Calculated properties

crystal	system	method	remark	result
a-SiO₂ (4.1 OH/nm²)	reaction O-H* + Mo(C6H6)2 → O-Mo(C6H6)(C6H6·H)* at a full inhibitor layer of (dimethylamino)trimethylsilane (bound by SiMe3(NMe2) + H* → SiC3H9* + C2H7N; 2.8 per nm²), less one molecule per cell,, 1.45 nm² supercell	optB88-vdW//r2SCAN+rVV10	not checked against measurements; one patch of a glass that a learned potential made; the slab has a lower form	activation barrier from the adsorbed state 2.10 eV
dimerized Si(100)-(2×1) with one terminal Si-F bond per dimer atom	etch step (*O)2(*SiF)SiF + HF(g) → (*O)(*SiF)SiF2 + *OH (HF breaking the Si-O back bond; O inserted in two of its back bonds), 1.18 nm² surface cell	HSE06-D3(BJ)//r2SCAN+rVV10	r2SCAN+rVV10 missed its lab check on barriers	activation energy from the adsorbed state 0.91 eV; transition state energy E_TS referenced to the free reactants 0.66 eV; reverse barrier 1.06 eV; overall activation barrier ΔE‡ (largest uphill difference between any state and a subsequent one) 0.91 eV